Computed values

We ran HSE06 on a Si dangling bond (backed by two Si and one O) with added O near the interface of HfO2 on Si(001) (0.6 Å deep in Si, interface 2, bottom Si(001)/HfO<sub>2</sub> interface) (remark: one site in one model; the site was built around H, so may be tight; a lower structure may be missing; the passivant also bonds to other atoms; not checked against measurements) and found that its ΔE<sub>pass</sub> (molecular O<sub>2</sub> reference, E<sub>F</sub> at Si midgap, negative if exothermic) is -4.32 eV and its ΔE<sub>pass</sub> for H<sub>2</sub>O → H<sub>2</sub> passivation (exothermic < 0), E<sub>F</sub> at midgap of Si is -1.70 eV.